{"compound": "MgHf5N6", "space_group": "C2/m", "system": "(010) surface, 4.7 Å film", "method": "DFT-r2SCAN", "density of states within about 0.2 eV of the Fermi level [states/eV per atom]": 0.681}
{"compound": "Cs2SeCl6", "space_group": "Fm-3m", "system": "(110) surface, 10.9 Å film", "method": "HSE12s", "calculated band gap [eV]": 3.56}